Simulation summary

1. tetragonal SnLa<sub>2</sub>CaO [P4/mmm]: r²SCAN+rVV10 total magnetic moment per atom 0.1 μB/atom
2. hexagonal BiTi [P6<sub>3</sub>/mmc]: r2SCAN meta-GGA total magnetic moment per atom 0.0 μB/atom
3. hexagonal FeMn<sub>3</sub>N<sub>3</sub> [P6<sub>3</sub>/mmc]: r2SCAN meta-GGA total magnetic moment per atom 0.0 μB/atom
4. LiNpCu2P2 [P-3m1]: r2SCAN meta-GGA total magnetic moment per atom 0.7 μB/atom
5. LaFeNi2 [R-3m]: r2SCAN meta-GGA total magnetic moment per atom 0.0 μB/atom
6. Pu3O8 [Cmcm]: r2SCAN meta-GGA total magnetic moment per atom 0.7 μB/atom
7. tetragonal Au<sub>9</sub>Ag<sub>2</sub>Mn [P4/mmm]: r2SCAN meta-GGA total magnetic moment per atom 0.0 μB/atom
8. Y4CoBi [P21/c]: r2SCAN meta-GGA total magnetic moment per atom 0.3 μB/atom
9. rhombohedral Ir<sub>2</sub>Ni<sub>15</sub>Y<sub>2</sub> [R-3m]: r2SCAN meta-GGA total magnetic moment per atom 0.5 μB/atom
10. monoclinic MnPbKCl<sub>6</sub> [C2/c]: r²SCAN+U+rVV10 total magnetic moment per atom 0.4 μB/atom
11. Na2MnVSe4 [P2/m]: r2SCAN meta-GGA total magnetic moment per atom 0.8 μB/atom
12. orthorhombic Os<sub>3</sub>ZrSc<sub>2</sub>Si<sub>3</sub> [Amm2]: r2SCAN meta-GGA total magnetic moment per atom 0.0 μB/atom